Computed values

TaSi2 (space group P6222), interstitial B by DFT (r2SCAN) (remark: not checked against measurements) -> formation energy relative to the most stable B site in the extreme Si-rich limit, where a native defect has zero formation energy 0.65 eV
NbSi2 (space group P6222), interstitial B by DFT (r2SCAN) (remark: not checked against measurements) -> formation energy relative to the most stable B site in the extreme Si-rich limit, where a native defect has zero formation energy 0.42 eV